First-principles data

r²SCAN+rVV10 run on single Hf atom on free-standing graphene with a six-atom vacancy (one ring removed) whose 6 edge atoms are substituted by N, where the adatom comes to rest (remark: the spin state depends on the k-mesh) finished: Hirshfeld atomic spin moment, Hf = 1.18 μ_B, M_tot = 1.96 μ_B